Simulation summary

r2SCAN+U+rVV10 gives columbite-type NiV2O6 a calculated electronic band gap of 2.10 eV.
DFT-r2SCAN predicts that Dy3ThRu3 in R3m (remark: 4f levels left out) has a calculated electronic band gap of 0.00 eV.
DFT-r2SCAN predicts that WMn4Ni8Cd8 in P4/m has a calculated electronic band gap of 0.00 eV.
DD-r2SCANH with spin-orbit coupling gives BaHgS2 in I4/mcm a calculated electronic band gap of 2.97 eV.